{"compound": "triclinic C9H7N5", "space_group": "#2", "method": "r2SCAN+D3(BJ)-ATM", "direction-averaged hole mass m_h (harmonic mean) [m₀]": 2.878}
{"compound": "LiTlTiF6", "space_group": "P312", "method": "DFT-LDA", "direction-averaged hole mass m_h (harmonic mean) [m₀]": 1.154}
{"compound": "tetragonal FeLa2Rh4Sb3", "space_group": "#115", "system": "constrained to the La2Rh4FeAs3 lattice", "method": "DFT (PBEsol)", "polycrystalline transverse sound velocity [km/s]": 2.386, "θ_D from the mean sound velocity [K]": 307.8}
{"compound": "cubic B6K", "space_group": "#221", "method": "DFT (PBEsol)", "E_f [eV per atom]": -0.01}
{"compound": "tetragonal In3Mn2Pt", "space_group": "#123", "method": "PBEsol+SOC", "N(E) within ~0.2 eV of E_F [states/eV per atom]": 0.651, "largest atomic spin magnetic moment [μB]": 3.315, "largest magnitude of the atomic orbital moment μ_L [μB]": 0.024}
{"compound": "Cs2KWBrCl5", "space_group": "I4mm", "method": "DFT (r2SCAN)", "mass per unit volume [g/cm3]": 3.896, "⟨d_NN⟩ [angstrom]": 2.761, "lattice parameter a [angstrom]": 7.594, "unit cell dimension c [angstrom]": 11.03, "average W-site bond length (6 nearest neighbors) [angstrom]": 2.441}
{"compound": "AgCuZnSnSe4", "space_group": "P1", "method": "PET-OMat-S (machine-learned potential)", "shear modulus (VRH average) [GPa]": 18.83, "E_VRH [GPa]": 50.27, "highest zone-center phonon frequency of the computed cell [cm⁻¹]": 218.3, "ΔE vs. I-4 order [meV atom⁻¹]": -3.594, "Poisson's ratio (Voigt–Reuss–Hill average)": 0.335, "longitudinal wave velocity of the polycrystalline aggregate [km/s]": 3.723}
{"compound": "Hf8Pt", "space_group": "I4/mmm", "method": "SevenNet-0 (machine-learned potential)", "E_f [eV per atom]": -0.22}
{"compound": "triclinic CrPt4", "space_group": "#2", "system": "(100) plane strained biaxially by -3.6%, remaining dimensions unchanged", "method": "DFT-LDA", "N(E) within ~0.4 eV of E_F [states/eV per atom]": 1.093, "largest atomic spin magnetic moment [μB]": 1.531}
{"compound": "orthorhombic CoHf2Zr", "space_group": "#36", "system": "[100] axis strained by -2.4%, remaining dimensions unchanged", "method": "hybrid DFT (HSE06)", "theoretical band gap E_g [eV]": 0.00}
{"compound": "cubic Mn4ScTi", "space_group": "#216", "system": "spin-parallel state", "method": "WC", "magnetic moment per atom [Bohr magnetons per atom]": 0.26}
{"compound": "cubic Fe15Pt", "space_group": "#221", "system": "+0.5% uniaxial strain parallel to [001]", "method": "MACE-MPA-0 (machine-learned potential)", "strain energy per atom [meV atom⁻¹]": 0.130, "σ (uniaxial, tension positive) [GPa]": 0.669}
{"compound": "tetragonal IrRhV3", "space_group": "#107", "method": "DFT (r2SCAN)", "volume [Å³ per atom]": 13.6}
{"compound": "orthorhombic Si3TiZr", "space_group": "#65", "method": "DFT (PBEsol)", "N(E) within ~0.2 eV of E_F [states/eV per atom]": 0.478, "shear modulus (VRH average) [GPa]": 68.65, "E_VRH [GPa]": 173.3, "Poisson's ratio (Voigt–Reuss–Hill average)": 0.262, "longitudinal wave velocity of the polycrystalline aggregate [km/s]": 6.934, "polycrystalline transverse sound velocity [km/s]": 3.937}
{"compound": "rhombohedral Ca2MnRh3", "space_group": "#166", "method": "SevenNet-0 (machine-learned potential)", "B_0 [GPa]": 93}
{"compound": "cubic Ba2CoSe6Sr", "space_group": "#225", "method": "hybrid DFT (HSE06)", "theoretical band gap E_g [eV]": 0.00}
{"compound": "orthorhombic Pd2Ru3Ta3", "space_group": "#47", "method": "MS-PBEl", "N(E) within ~0.2 eV of E_F [states/eV per atom]": 0.708}
{"compound": "Pb5ZnSeTe5", "space_group": "P3m1", "method": "DFT (r2SCAN)", "theoretical direct band gap [eV]": 0.947}
{"compound": "tetragonal NbNi2Ti3", "space_group": "#123", "method": "DFT (PBEsol)", "volume [Å³ per atom]": 14.3}
{"compound": "tetragonal Co2NiTa", "space_group": "#119", "system": "sheared by +4.5% between the [100] and [001] axes", "method": "SevenNet-l3i5 (machine-learned potential)", "strain energy per atom [meV atom⁻¹]": 6.424, "shear stress τ [GPa]": 3.754}
{"compound": "CdHfF6", "space_group": "P4/mmm", "system": "P4/mmm order with 67% unlike pairs", "method": "hybrid DFT (HSE06)", "theoretical band gap E_g [eV]": 6.50}
{"compound": "delafossite AgAlO2", "space_group": "#166", "system": "+1.5% uniaxial strain parallel to [11-20]", "method": "DSH", "theoretical direct band gap [eV]": 5.000, "50th-percentile optical transition energy [eV]": 7.334}
{"compound": "trigonal BaO2Zn", "space_group": "#152", "system": "-2.4% (10-10) biaxial strain", "method": "optB88-vdW", "remark": "doubtful", "direction-averaged hole mass m_h (harmonic mean) [m₀]": 2.582}
{"compound": "tetragonal MnSn2", "space_group": "#140", "observed": "ordered moment = 2.33 μB (for Mn)", "method": "WC", "N(E) within ~0.2 eV of E_F [states/eV per atom]": 0.532, "spin polarization near the Fermi level [%]": -32.96, "largest atomic spin magnetic moment [μB]": 2.153, "magnetocrystalline anisotropy per atom (positive favours an easy axis over an easy plane) [meV atom⁻¹]": -0.153, "MCA energy density (+ easy axis, − easy plane) [MJ/m³]": -1.308, "orbital moment m_orb of the most strongly magnetic element [μB]": 0.044}
{"compound": "hexagonal CaGa4Pt6Sr", "space_group": "#191", "method": "PET-MAD-S 1.6 (machine-learned potential)", "volume [Å³ per atom]": 18.1}
{"compound": "Al5N3PAs", "space_group": "C222", "method": "DFT (r2SCAN)", "volume [Å³ per atom]": 14.0}
{"compound": "hexagonal InYZn", "space_group": "#187", "method": "PET-MAD-S 1.6 (machine-learned potential)", "θ_D from the mean sound velocity [K]": 309.4}
{"compound": "NiSi2P3", "space_group": "Cm", "system": "Cm order", "method": "AM05", "volume [Å³ per atom]": 17.1}
{"compound": "cubic IrSn2", "space_group": "#225", "system": "+1.6% (001) biaxial strain", "method": "BLYP", "N(E) within ~0.2 eV of E_F [states/eV per atom]": 0.492, "avg. Fermi velocity v_F [10⁵ m/s]": 6.654, "strain energy per atom [meV atom⁻¹]": 5.226, "mean in-plane stress σ_∥ (positive = tensile) [GPa]": 2.191}
{"compound": "B19 IrW", "system": "+1.2% uniaxial strain parallel to [001]", "method": "PET-OMAD-S (machine-learned potential)", "strain energy per atom [meV atom⁻¹]": 2.968, "σ (uniaxial, tension positive) [GPa]": 5.343}
{"compound": "tetragonal AgAsO4Zn", "space_group": "#82", "method": "SevenNet-0 (machine-learned potential)", "C44 [GPa]": 22.25, "Poisson's ratio (Voigt–Reuss–Hill average)": 0.338, "longitudinal wave velocity of the polycrystalline aggregate [km/s]": 3.806, "polycrystalline transverse sound velocity [km/s]": 1.885, "θ_D from the mean sound velocity [K]": 252.2}
{"compound": "monoclinic AgAuGa4Pt2", "space_group": "#6", "system": "(010) plane strained biaxially by +2%, remaining dimensions unchanged", "method": "optB88-vdW", "N(E) within ~0.2 eV of E_F [states/eV per atom]": 0.278}